- K2SbNbO6 (Pmm2, no. 25), (100) biaxial strain, ε = -3%: PBE0@PBE calculated lowest direct band-gap energy E_dir 4.358 eV
- InAl3O6 (C2/m): HSE06 calculated lowest direct band-gap energy E_dir 5.077 eV